Relaxed structures from a DFT study of a free-standing (100) film of 8 cation layers cut from tetragonal (P42/nmc) Hf0.5Zr0.5O2; indexed on a 3.6 × 3.6 × 5.2 Å cell, Hf and Zr in alternate planes, with 1 NH3 taken up on each face per 37 Å² cell

They can include metastable forms, forms that only their symmetry keeps from distorting, and reference structures, such as a clean host or a free molecule. Many lattices were held, and may come from another functional. Learned potentials proposed many of the starting structures, and made any amorphous part.

A film (6 H, 8 Hf, 2 N, 32 O and 8 Zr atoms), relaxed in r2SCAN+rVV10:
56
Lattice="5.1805 0 0 0 7.1601 0 0 0 31.4" pbc="T T F"
H 2.442 6.149 6.988
H 3.417 0.306 7.062
N 2.873 6.815 7.618
H 3.892 5.453 8.559
O 0.959 1.891 9.299
O 3.964 4.786 9.282
O 3.458 1.861 9.408
Hf 2.142 0.232 9.498
O 1.34 5.436 9.562
Zr 2.198 3.56 9.72
Hf 4.769 1.808 10.94
O 3.461 7.023 11.039
Zr 5.005 5.412 11.126
O 0.82 0.146 11.235
O 0.792 3.503 11.277
O 3.41 3.563 11.333
O 4.134 1.635 12.922
O 1.396 5.385 12.904
Zr 2.51 0.018 13.049
O 4 5.414 13.014
O 1.589 1.826 13.213
Hf 2.451 3.647 13.153
Zr 5.16 1.778 14.701
Hf 5.101 5.391 14.741
O 3.599 0.012 14.83
O 3.61 3.56 14.793
O 0.997 3.651 14.832
O 1.005 7.11 14.75
O 1.586 1.728 16.567
O 4.153 1.819 16.604
O 1.578 5.429 16.648
O 4.164 5.366 16.57
Zr 2.604 3.6 16.697
Hf 2.662 7.147 16.658
Hf 0.132 1.733 18.244
O 0.996 3.552 18.187
Zr 0.074 5.361 18.35
O 3.763 7.125 18.385
O 3.63 3.742 18.477
O 1.186 7.154 18.494
O 4.356 1.815 20.066
O 1.794 1.876 20.122
O 1.765 5.233 20.165
Zr 2.76 7.127 20.274
O 4.305 5.516 20.36
Hf 2.997 3.57 20.459
Zr 0.388 1.818 21.678
O 1.245 7.103 21.837
Hf 0.443 5.147 21.901
O 4.307 3.518 21.991
O 3.802 0.592 22.117
O 1.626 3.488 22.099
H 3.873 7.086 22.84
N 4.89 5.723 23.781
H 4.346 5.071 24.335
H 0.14 6.388 24.412

A film (6 H, 8 Hf, 2 N, 32 O and 8 Zr atoms), relaxed in r2SCAN+rVV10:
56
Lattice="5.1805 0 0 0 7.1601 0 0 0 31.4" pbc="T T F"
H 2.428 0.981 6.982
H 3.408 6.83 7.078
N 2.862 0.328 7.623
H 3.86 1.673 8.552
O 3.933 2.339 9.279
O 0.95 5.256 9.307
O 3.438 5.294 9.427
O 1.298 1.723 9.53
Hf 2.112 6.931 9.505
Zr 2.17 3.578 9.718
Zr 4.753 5.348 10.955
O 3.41 0.156 11.051
Hf 4.951 1.751 11.091
O 0.76 7.057 11.204
O 3.379 3.548 11.325
O 0.763 3.61 11.274
O 4.071 5.483 12.942
O 4.025 1.739 12.992
O 1.417 1.772 12.952
Zr 2.504 7.156 13.071
Hf 2.426 3.55 13.15
O 1.523 5.36 13.152
Zr 5.112 1.761 14.726
Hf 5.137 5.39 14.694
O 0.995 0.015 14.809
O 0.959 3.555 14.789
O 3.593 3.606 14.794
O 3.574 7.152 14.831
O 1.629 1.819 16.613
O 4.175 1.767 16.607
O 1.593 5.359 16.594
O 4.195 5.381 16.57
Zr 2.656 3.613 16.675
Hf 2.631 7.144 16.707
O 1.064 0.014 18.249
Hf 0.161 1.824 18.252
Zr 0.083 5.378 18.331
O 1.17 3.602 18.45
O 3.743 3.635 18.409
O 3.696 7.051 18.46
O 1.822 1.762 20.127
O 4.387 1.826 20.076
O 1.825 5.477 20.196
Hf 2.814 3.622 20.309
Zr 3.013 0.025 20.446
O 4.356 5.217 20.35
Zr 0.415 1.795 21.683
O 1.288 3.651 21.87
Hf 0.474 5.603 21.896
O 4.328 0.079 21.973
O 1.635 0.118 22.094
O 3.833 3.033 22.122
H 3.906 3.699 22.848
N 4.904 5.045 23.778
H 4.359 5.703 24.323
H 0.158 4.391 24.418

A film (6 H, 8 Hf, 2 N, 32 O and 8 Zr atoms), relaxed in r2SCAN+rVV10:
56
Lattice="5.1805 0 0 0 7.1601 0 0 0 32.5" pbc="T T F"
H 1.265 3.584 6.988
H 2.555 2.756 7.635
H 2.55 4.416 7.639
N 1.97 3.584 7.713
O 0.311 1.746 9.713
O 0.331 5.414 9.718
O 2.764 1.724 9.767
O 2.772 5.441 9.782
Hf 1.462 0.01 10.149
Zr 1.444 3.567 10.05
Hf 4.097 1.781 11.285
Zr 4.111 5.38 11.283
O 0.004 3.564 11.484
O 0.059 0.019 11.59
O 2.693 3.559 11.649
O 2.732 0.021 11.701
O 3.721 1.826 13.411
O 3.687 5.338 13.418
O 1.17 5.346 13.524
O 1.211 1.806 13.558
Hf 2.236 3.586 13.735
Zr 2.2 7.146 13.75
Zr 4.925 1.802 15.071
Hf 4.899 5.354 15.063
O 0.796 3.598 15.292
O 0.74 7.139 15.263
O 3.455 3.594 15.359
O 3.421 7.143 15.367
O 4.333 1.772 17.131
O 4.368 5.384 17.122
O 1.811 1.769 17.197
O 1.868 5.388 17.227
Hf 2.889 0.013 17.427
Zr 2.863 3.564 17.418
Zr 0.407 5.381 18.739
Hf 0.371 1.781 18.755
O 1.396 3.56 18.931
O 1.437 0.02 18.965
O 4.1 0.029 19.071
O 4.067 3.539 19.079
O 5.095 1.807 20.841
O 5.054 5.345 20.787
O 2.546 5.348 20.9
O 2.603 1.803 21.005
Hf 3.689 3.586 21.204
Zr 3.674 7.147 21.205
Hf 1.142 5.357 22.34
Zr 1.163 1.801 22.44
O 5.021 3.644 22.721
O 5.01 7.081 22.708
O 2.294 3.62 22.778
O 2.271 7.114 22.77
H 0.028 0.943 24.825
N 0.61 1.774 24.773
H 0.025 2.602 24.848
H 1.299 1.765 25.512

A film (6 H, 8 Hf, 2 N, 32 O and 8 Zr atoms), relaxed in r2SCAN+rVV10:
56
Lattice="5.1805 0 0 0 7.1601 0 0 0 31.8" pbc="T T F"
H 2.894 3.06 6.98
H 3.183 5.66 7.44
H 4.075 7.06 7.395
O 2.701 3.681 7.685
N 3.357 6.552 7.895
O 1.224 1.624 9.369
Hf 2.522 0.006 9.631
O 3.719 1.725 9.631
Zr 2.41 3.321 9.603
O 1.542 5.299 9.8
Hf 5.126 1.65 11.045
O 3.964 6.783 11.082
O 3.882 3.765 11.218
O 1.231 3.232 11.441
Zr 0.302 5.283 11.484
O 1.321 0.148 11.557
O 4.225 1.612 12.897
O 1.826 5.212 12.854
Hf 2.877 3.497 13.096
Zr 2.788 7.087 13.158
O 4.325 5.488 13.302
O 1.811 1.827 13.593
Zr 0.197 1.802 14.845
O 4.079 3.421 14.771
O 1.416 6.847 14.778
O 3.991 0.157 15.11
O 1.398 3.797 15.133
Hf 0.003 5.321 15.171
Hf 2.575 0.056 16.617
O 1.181 1.58 16.655
O 3.768 5.22 16.679
Zr 2.378 3.575 16.945
O 3.68 1.956 17.017
O 1.162 5.689 17.011
O 0.765 3.549 18.197
O 3.435 7.051 18.486
Zr 4.969 5.45 18.63
Hf 4.879 1.879 18.693
O 0.753 0.165 18.934
O 3.532 3.765 18.891
O 1.258 5.23 20.232
Zr 2.277 0.094 20.305
O 1.347 2.146 20.349
O 3.877 1.611 20.571
Hf 2.634 3.728 20.744
O 3.796 5.754 20.706
O 1.038 0.078 21.988
Zr 0.171 2.057 22.187
O 4.042 3.652 22.158
Hf 0.057 5.372 22.156
O 1.356 3.755 22.42
N 4.403 5.99 23.891
O 5.074 1.698 24.107
H 4.58 6.88 24.347
H 3.683 5.484 24.392
H 4.9 2.315 24.82
